First-principles data

With r2SCAN+SOC, we obtain for the Sc_Hf defect in rhombohedral Hf2Mn3Ga (R-3m) (1/8 substitution) a ΔE_sub of 0.2 eV.

With vdW-DF2, we obtain for the S_Se defect (site 1 of 2) in monoclinic Ag2Ga2Se3Te (C2) (1/12 substitution) a ΔE_sub of -0.3 eV.

With PET-OMat-S (machine-learned potential), we obtain for the Ni_Si defect in cubic Fe2Al3Si (Fd-3m) (1/4 substitution) a ΔE_sub of 0.8 eV.

With GGA-PBEsol, we obtain for the Se_Zn defect (site 2 of 5) in monoclinic ZnS (Cm) (1/15 substitution) a ΔE_sub of 3.4 eV.

With rVV10, we obtain for the Bi_Cu defect in monoclinic CuMnBr6 (C2/m) (1/4 substitution) a ΔE_sub of -1.6 eV.

With GGA-PBEsol, we obtain for the Au_Ni defect (site 1 of 3) in orthorhombic Ni3Cu (Pmm2) (1/24 substitution) a ΔE_sub of 0.3 eV.

Calculations on Hg substituting for Zn in Zn2Sn2As3Sb (C2) (1 in 8) with N12 (remark: doubtful: it includes the strain energy of another functional's geometry) yield a ΔE_sub of 0.6 eV.

With HSE, we obtain for a vanadium-for-strontium substitution in monoclinic SrWO4 (C2/c) (1/4 substitution) a ΔE_sub of 3.5 eV.

With HSE, we obtain for the Ag_Zr defect in tetragonal Co2ZrSi2 (I4/mmm) (1/5 substitution) (remark: doubtful: it includes the strain energy of another functional's geometry) a ΔE_sub of 4.1 eV.

Calculations on the Bi_As defect in triclinic Ca2Rh2As (P-1) (1/6 substitution) with GGA-PBEsol yield a ΔE_sub of 1.1 eV.

With HSE, we obtain for the Si_P defect in orthorhombic PNO (I2_12_12_1) (1/12 substitution) a ΔE_sub of 0.2 eV.

With r²SCAN, we obtain for the N_H defect (1-fold site) in cubic Ca4Rh3H12 (Im-3m) (1/24 substitution) (remark: doubtful) a ΔE_sub of 0.5 eV.

Calculations on the Y_Hf defect in trigonal HfZrAsP (P-3m1) (1/8 substitution) with HSE yield a ΔE_sub of -0.5 eV.

With r²SCAN, we obtain for Ag substituting for Cu in Cu2CdSnTe4 (I-42m) (1 in 8) a ΔE_sub of 0.1 eV.

Calculations on the Si_B defect in rhombohedral Sr3B2O6 (R-3c) (1/8 substitution) with r²SCAN yield a ΔE_sub of 2.1 eV.

With r²SCAN, we obtain for the Hg_Zn defect in rhombohedral Zn3Si3WO12 (R3) (1/6 substitution) a ΔE_sub of 2.7 eV.